Calculated properties

Compound	Space group	Functional	Result
Sr3Y8PdF32	Cm	r2SCAN	shear modulus 36 GPa; Young's modulus 91 GPa
Re4Zn24B	P4mm	a learned potential, on a structure that the potential relaxed and DFT didn't	volume by a learned potential, on a structure that it relaxed and DFT didn't 15.03 Å³ per atom; formation energy by a learned potential, on a structure that it relaxed and DFT didn't 0.028 eV per atom; energy above rivals by a learned potential, on a structure that it relaxed and DFT didn't 102 meV per atom